Crystal	Space group	Functional	Result
Bi₆Se₂S₄Te₃	Cm, no. 8	r2SCAN+D3(BJ)	directionally averaged hole effective mass (harmonic mean) 0.500 mₑ; mixing enthalpy with respect to R3m Bi₂Se₂Te and R3m Bi₂S₂Te 3.901 meV atom⁻¹
Cu₂ZrSSeTe	C2/m, no. 12	r²SCAN	directionally averaged hole effective mass (harmonic mean) 0.297 mₑ